Calculated properties

According to derived from AMSET without the carriers' screening of phonons (r2SCAN's bands fitted to HSE06's, with spin-orbit coupling), and from the phonons' Boltzmann equation (r2SCAN), In16O17 (Amm2) has a peak n-type ZT at 900 K with the lattice thermal conductivity scaled from 300 K of 0.030.
At the r²SCAN level, LaB3O6 (01-12) (R3) shows a surface energy of 1.1 J/m2.
At the ensemble Monte Carlo (on r2SCAN's valleys corrected by HSE06) level, HgCd3In2As2S4 (P1) (bands: hse06, direction: fastest, kelvin: 300, field: 100, length: 50) shows an average electron velocity over the first 50 nm at 100 kV/cm of 4.14 10⁷ cm/s and a Monte Carlo electron mobility along the field of 1400 cm2/V·s.
According to r²SCAN, Co3Ni2 (R-3m) has a total magnetic moment per atom of 1.4 μB per atom. Experimentally, Co0.6Ni0.4 (alloy, Fm-3m) has a saturation moment per atom of 1.33 μB.